First-principles data

tetragonal AlIn6As7 (#119), lattice fixed to that of In6AlP7; DFT (r2SCAN); mean distance to the nearest neighbour: 2.520 Å; mean distance from the As site to its 4 nearest neighbours: 2.531 Å
trigonal HgGeTe (#156); r2SCAN+rVV10 (remark: doubtful: two programs disagree under rVV10); lattice constant c: 5.413 Å
tetragonal Mg2Na2SbAs (#129), superlattice with a 2 + 2 repeat; DFT (PBEsol) (remark: doubtful); mean electronic relative permittivity: 9.193; mean lattice thermal conductivity at 300 K: 1.722 W/(m K); lattice thermal conductivity across the c axis at 300 K: 2.142 W/(m K); lattice thermal conductivity along the c axis at 300 K: 0.884 W/(m K); mean lattice thermal conductivity at 300 K with a single isotope of each element: 1.772 W/(m K); long-wavelength refractive index (mean over directions): 3.032
orthorhombic Ga2In2YN5 (#44); PET-MAD-S 1.6+D3(BJ) (machine-learned potential); shear modulus (Hill average): 55.82 GPa; Young's modulus (Hill average): 148.9 GPa; Poisson's ratio (Hill average): 0.334; longitudinal speed of sound in a polycrystal: 6.011 km/s; transverse speed of sound in a polycrystal: 3.001 km/s; elastic Debye temperature: 414.5 K
kesterite CdCu2GeSe4; DFT (r2SCAN); formation energy: -0.40 eV/atom
hexagonal MgCsI3 (#194); hybrid DFT (HSE06); theoretical smallest direct gap: 4.408 eV; vs measured: band gap = 4.8 eV (CsNiCl3 type, approximate value)
Mg2CdZn2Se5 (R3m); PET-OMat-S (machine-learned potential); formation energy: -0.89 eV/atom
rhombohedral BiFrBr6 (#148); WC; theoretical smallest direct gap: 0.309 eV
monoclinic Li3NaB2F10 (#12); hybrid DFT (HSE06); theoretical band gap: 9.58 eV
trigonal Al2CaSiGeO8 (#143); SCAN+rVV10; energy of mixing from CaAl2Si2O8 and CaAl2Ge2O8 in the P-3 structure: 5.625 meV/atom
tetragonal Au3Nb2Ta (#123); PBEsol+SOC; theoretical band gap: 0.00 eV
TaNbPt (Fmmm), on the lattice of TaNbCo; r2SCAN+rVV10; density of states within about 0.2 eV of the Fermi level: 0.783 states/eV per atom